Computed values

## Sn3GaIr2Sr2 (Cm)
r2SCAN results
interband part of Im ε(ω) at a photon energy of 3 eV: 11
interband part of Im ε(ω) at a photon energy of 5 eV: 6.4

## BiCa4SbN (I4mm)
r2SCAN+rVV10 results
electronic density of states N(E_F) with SO coupling: 0.44 per eV per atom